Simulation summary

DFT (r2SCAN) run on ScTa6C3S6 [C2/m] finished: plasma energy ħω_p = 3.78 eV, rms Fermi velocity ⟨v_F²⟩^(1/2) = 6.16 ×10⁵ m/s, electrical resistivity times electron MFP = 22.4 ×10⁻¹⁶ Ω m², minimum plasma energy ħω_p = 1.18 eV, maximum Drude plasma frequency = 4.59 eV, resistivity × MFP along the best axis = 15.5 ×10⁻¹⁶ Ω m²
r2SCAN+U+rVV10 run on CuFeBr4 [I-4] finished: electron effective mass = 15.00 mₑ